Crystal, Symmetry, System, Method, C_Q(⁶⁹Ga) [MHz], net spin within the atom's Voronoi cell [electrons]
wurtzite GaN, P63mc, "Ca on Ga's site next to Ge on Ga's site, charge +1, spin 1/2, about C1 symmetry, nucleus: Ga with 4 N at 1.92 to 1.98 Å, 1.98 Å from the atom with the most spin", DD-PBE0 on HSE06 geometries, 25.3, -0.005